Computed values

r2SCAN meta-GGA gives ZrAgZn [#12] a main component Vzz of the EFG tensor at Zr of -5.22 ×10²¹ V/m², a Zr-site field-gradient asymmetry parameter of 0.74, a Zr quadrupolar coupling constant CQ (absolute value) of 22.2 MHz, a position of the highest-frequency peak in the zirconium NQR spectrum of 6.14 MHz, a main component Vzz of the EFG tensor at Ag of 5.44 ×10²¹ V/m² and an Ag-site field-gradient asymmetry parameter of 0.79.
r2SCAN meta-GGA predicts that YPt2B2C [I4/mmm] has an interband contribution to ε2 at 0.5 eV of 11, an interband contribution to ε2 at 0.75 eV of 12, an interband contribution to ε2 at 1 eV of 8.7, an interband contribution to ε2 at 1.25 eV of 8.9, an interband contribution to ε2 at 1.5 eV of 10 and an interband contribution to ε2 at 2 eV of 9.8.
r²SCAN+rVV10 gives BaSe2F10 [#15] a stiffness matrix element C46 of 3.8 GPa.
r²SCAN+rVV10 predicts that ordered Hg0.75Zn0.25Se [#121] has a compression modulus of 56 GPa.
r2SCAN meta-GGA predicts that Hf3CoN [#63] has an average Bader charge of Hf of 1.36 e, an average Bader charge of Co of -2.11 e and an average Bader charge of N of -1.97 e.
r²SCAN+rVV10 gives KAcSnS4 [P21/m] a K 3p orbital occupancy per atom of 6.0, a mean energy of the filled potassium 3p states measured from the valence band edge of -13.03 eV, an Ac 6d orbital occupancy per atom of 1.7, an Ac 5f orbital occupancy per atom of 0.5, a mean energy of the filled actinium 5f states measured from the valence band edge of -2.85 eV and a Sn 5s orbital occupancy per atom of 1.1.
r²SCAN+U+rVV10 predicts that FePtCl6·6H2O [#2] has a conduction-band density-of-states effective mass of 29 m0, a NC (300 K) of 3.8e+21 cm⁻³, an energy distance to the next-lowest conduction band with the same spin orientation of 0.00 eV, an E_CBM(opposite spin) − E_CBM of 0.00 eV, an effective hole mass for density of states calculations of 18 m0 and an effective density of states in the valence band at 300 K of 2e+21 cm⁻³.
r²SCAN+rVV10 shifted to the HSE06 gap predicts that K3SmAs2S8 [#15] has a long-wavelength refractive index of 2.11, a high-frequency dielectric constant ε∞ of 4.47, a n at 589 nm of 2.21, a long-wavelength refractive-index anisotropy of 0.099, an optical anisotropy Δn (589 nm) of 0.131 and an Abbe number Vd of 15.
r²SCAN shifted to the HSE06 gap gives NaCuZrS3 [Cmcm] a refractive index n along [100] at λ = 589 nm of 3.12, a refractive index nb at 589 nm of 2.77 and a refractive index nc at 589 nm of 3.38.
r2SCAN meta-GGA gives CaIr2Al5 [#71] a main component Vzz of the EFG tensor at Ca of 3.89 ×10²¹ V/m², a Ca-site field-gradient asymmetry parameter of 0.30, a Ca quadrupolar coupling constant CQ (absolute value) of 3.84 MHz and a position of the highest-frequency peak in the calcium NQR spectrum of 0.816 MHz.
r2SCAN meta-GGA predicts that C15 PrOs2 has a stiffness matrix element C11 of 210 GPa, a stiffness matrix element C12 of 202 GPa and a stiffness matrix element C44 of 30.7 GPa.
r²SCAN+rVV10 predicts that Cs4PdP2S8 [#2] has a dE_g/dP of 10.0 meV/GPa, a calculated dE_g/d ln V of -0.15 eV, a calculated rate of change of the minimum vertical gap with the natural logarithm of volume of 0.26 eV and a hydrostatic bulk modulus of 14.9 GPa.
r2SCAN meta-GGA gives LaPt3Si [#99] an unscreened Drude plasma frequency ħω_p of 4.40 eV, a minimum Drude plasma frequency over polarization directions of 3.98 eV, a position of the lowest plasmon resonance of 13.98 eV, a plasmonic figure of merit −ε′/ε″ at 633 nm of 0.29, a solar absorptance αs (opaque) of 42 % and a VLT (10 nm film) of 28 %.
r2SCAN meta-GGA predicts that Ba6Pt2Zn [#162] has a formation energy from the elements of -0.51 eV per atom.
r²SCAN+rVV10 shifted to the HSE06 gap predicts that GaS2 [#2] has a calculated absorption onset energy minus bandgap of 0.26 eV, a direct absorption onset at α = 10 μm⁻¹ of 4.14 eV, an absorption coefficient at 589 nm from direct transitions of 0.00 per μm and a theoretical maximum power conversion efficiency of a 0.5 μm thick solar cell from direct absorption of 12.3 %.
r2SCAN meta-GGA predicts that Ag5Al4 [#12] has a reflectivity at 450 nm of 69 %, a reflectivity at 550 nm of 69 %, a reflectivity at 633 nm of 71 % and a reflectivity at 650 nm of 72 %.
r²SCAN+rVV10 predicts that YSn3Se6 [P21/m] has a mean Bader atomic volume of yttrium of 15.3 Å^3, a mean Bader atomic volume of tin of 20.7 Å^3 and a mean Bader atomic volume of selenium of 30.4 Å^3.
r2SCAN meta-GGA predicts that Sc3Fe7B2 [#166] has a main component Vzz of the EFG tensor at B of -0.71 ×10²¹ V/m², a B-site field-gradient asymmetry parameter of 0.00, a B quadrupolar coupling constant CQ (absolute value) of 0.702 MHz and a position of the highest-frequency peak in the boron NQR spectrum of 0.351 MHz.
r²SCAN+rVV10 gives Y4GeSiTe2 [P2/m] an Y–Ge nearest-neighbor distance of 2.89 Å, an Y–Si nearest-neighbor distance of 2.89 Å and an Y–Te nearest-neighbor distance of 3.14 Å.
r²SCAN+rVV10 gives NaAgZrCl6 [#163] a me* of 5.50 m0.
r2SCAN meta-GGA predicts that Fr2K(CO3)2 [#12] has a volume per atom of 18.8 Å^3/atom.
r2SCAN meta-GGA predicts that La4InGa2 [R-3m] (remark: elastically unstable) has a stiffness matrix element C11 of 60.2 GPa, a stiffness matrix element C12 of 45.4 GPa, a stiffness matrix element C13 of 20.6 GPa, a stiffness matrix element C33 of 79.3 GPa, a stiffness matrix element C44 of 6.0 GPa and a stiffness matrix element C14 of -9.0 GPa.
r²SCAN+rVV10 predicts that TaWTeSe3 [#6] has a hole effective mass along the a axis of 0.53 m0, a hole mass along the b-axis of 2.0 m0 and an effective hole mass along the ab-plane normal of 5.7 m0.
r²SCAN+rVV10 gives Ba3ZnIn [#63] a CIELAB lightness of 82, a CIE 1976 a* coordinate of -6, a yellowness (b*) of 1 and a CIELAB chroma C* of 6.